## O vacancy with added N near the amorphous SiO2/amorphous InGaZnO4 interface, 6.4 angstroms inside the InGaZnO4 (amorphous) from interface 1
r2SCAN results
remark: one site in one model; a nearby site is lower; a lower state of another sort isn't counted; a lower structure may be missing; not checked against measurements
E_b(N) at constant q = +2 (vs. free N atom, E_b > 0 means bound): 3.16 eV
binding energy with respect to atomic N (positive = exothermic binding) at E_F = E_C of amorphous InGaZnO4: 4.27 eV

## O vacancy with added N near the amorphous Al2O3/amorphous InGaZn4O7 interface, 0.2 angstroms inside the Al2O3 (amorphous) from interface 1
HISS results
remark: one site in one model; a nearby site is lower; a lower state of another sort isn't counted; a lower structure may be missing; includes a wider rearrangement of the stack; not checked against measurements
E_b(N) at constant q = +2 (vs. free N atom, E_b > 0 means bound): 2.20 eV
binding energy of N relative to a free N atom (positive if bound), Fermi level at the VBM of amorphous InGaZn4O7: 3.35 eV
E_bind of N (isolated-atom reference, positive = stable against loss of the atom), E_F at mid-gap of amorphous InGaZn4O7: 2.20 eV